Formula, Symmetry, Method, Result
TiNF, Imma, HSE, computed electronic band gap 2.28 eV
tetragonal As₂Ni₄Sc, P4₂/mnm, GGA-PBE, calculated density 7.53 g/cm³; decomposition energy (negative if stable) -33 meV per atom; E_coh per atom 4.74 eV per atom; density of states at the Fermi energy 0.66 per eV per atom
orthorhombic Ag₂GeRaSe₄, I222, r2SCAN+rVV10, mean atomic volume 27.3 Å³/atom
CoMnN2, R-3m, r²SCAN, enthalpy of formation -0.15 eV per atom